{"formula": "monoclinic As3P2SbY6", "sg": "Cm, No. 8", "xc": "DFT (PBEsol)", "mean atomic volume [Å³ per atom]": 23.9}
{"formula": "rhombohedral barium nitride hydride (Ba2NH)", "sg": "R3m, No. 160", "case": "phosphorus incorporated on the nitrogen sublattice, 1 in every 7 substituted", "xc": "r2SCAN+D3(BJ)", "computed maximum bandgap in the neighbourhood of the Fermi energy [eV]": 1.682, "computed gap between the highest occupied and lowest unoccupied levels [eV]": 1.682}
{"formula": "fluorite-type PtSn2", "sg": "Fm-3m", "case": "Au substituting for Sn, 1 in 16", "xc": "PET-OMat-S (machine-learned potential)", "ΔE_sub [eV]": 0.14}
{"formula": "Sr2H3B5O11", "sg": "C2", "xc": "M05", "computed maximum bandgap in the neighbourhood of the Fermi energy [eV]": 8.412, "computed gap between the highest occupied and lowest unoccupied levels [eV]": 8.412}
{"formula": "rhombohedral Sb2Se2Te", "sg": "R-3m, No. 166", "case": "palladium incorporated on the antimony sublattice, 1 in every 14 substituted", "xc": "rVV10", "remark": "doubtful", "total magnetic moment per cell [Bohr magnetons]": 0.222, "largest local magnetic moment (spin contribution) [Bohr magnetons]": 0.067}
{"formula": "Ta3WRu2", "sg": "P4/mmm", "case": "(101) surface, 9.0 Å film", "xc": "hybrid DFT (HSE06)", "density of electronic states g(E) within roughly 0.2 eV on either side of the Fermi level [states/eV per atom]": 0.521}
{"formula": "tetragonal Ni3RuY4(110) surface", "sg": "P4/mmm, No. 123", "case": "thickness t = 9.5 Å", "xc": "SOGGA", "remark": "doubtful: it includes the strain energy of another functional's geometry", "specific surface energy [J/m2]": 1.44}
{"formula": "orthorhombic Fe2O5Zr", "sg": "Cmcm, No. 63", "case": "neutral oxygen self-interstitial, 48-site supercell", "xc": "WC", "total magnetic moment per cell [Bohr magnetons]": 0.000, "largest local magnetic moment (spin contribution) [Bohr magnetons]": 3.861}
{"formula": "VRh2Pt", "sg": "Ama2", "case": "(100) surface, 4.3 Å film", "xc": "r2SCAN+SOC", "remark": "doubtful: it includes the strain energy of another functional's geometry", "specific surface energy [J/m2]": 2.20}
{"formula": "monoclinic F3GeK", "sg": "P21/m, No. 11", "xc": "r2SCAN+SOC", "remark": "doubtful", "electron effective mass m* [m₀]": 1.34}
{"formula": "L10 HgPt(110) surface", "case": "thickness t = 12.6 Å", "xc": "MACE-MPA-0 (machine-learned potential)", "specific surface energy [J/m2]": 0.75}
{"formula": "orthorhombic BaNiO2(100) surface", "sg": "Cmcm, No. 63", "case": "thickness t = 11.3 Å", "xc": "GAM", "E_vac − E_CBM [eV]": 2.77}